Formula; Symmetry; Case; Method; Remark; Result
wurtzite CdSe; P63mc; As on Se's site; r2SCAN+rVV10; this charge state isn't settled; "QTAIM charge of the As atom with the defect in the +3 charge state 0.19 e; QTAIM charge of the As atom with the defect in the 0 charge state -0.62 e; QTAIM charge of the As atom with the defect in the -1 charge state -0.78 e"
Re segregated to the coincidence interface between Mo(110) and Si-terminated 3C-SiC(111); -; A = 0.84 nm² per solute, coincidence lattice of 6:5 surface meshes, azimuthal rotation 19.5°, SiC strained by 2.3% and 0.2%; DFT-r2SCAN; "this method missed its lab check; an idealized interface, with no sites tried inside the SiC"; "change in ideal work of separation per segregant atom, Rice-Wang thermodynamic model, segregant on the Mo fracture surface (negative if embrittling) 0.05 eV; change in work of separation per unit area (solute on the Mo fracture surface) 0.01 J m⁻²"
pristine α-Al₂O₃(0001); -; "surface Al atom (bonded to 3 O, and to C and Zn of the adsorbate; 0.3 Å above the adsorbate-free surface's top heavy atom) beside intact adsorbed ZnEt2, θ = 0.73 nm⁻²"; r2SCAN ΔSCF on r2SCAN+rVV10 geometries; "its lab check passed, but had no case like this; at best metastable, as a reacted form is lower"; "Al 2p3/2 BE shift from the substrate signal 0.13 eV; Al 2p3/2 CLS in the initial-state approximation, relative to the substrate peak -0.11 eV; ΔBE_final(Al 2p3/2) vs. substrate peak 0.24 eV"
pair of neutral K and Os atoms in vacuum; -; lowest electronic state located, positive if the negative end points away from Os; scalar-relativistic r2SCAN; -; "μ(R = 0.7 Å) -0.65 D; μ(R = 0.8 Å) -0.04 D; μ(R = 0.9 Å) 0.95 D; μ(R = 1 Å) 0.61 D; μ(R = 1.1 Å) 0.90 D; μ(R = 1.2 Å) 0.72 D"